With r2SCAN+rVV10, we obtain for HgP4 in P2/m a magnetic moment per atom of 0.00 μB/atom. With r²SCAN, we obtain for L21 Fe2TiGe a magnetic moment per atom of 0.00 μB/atom.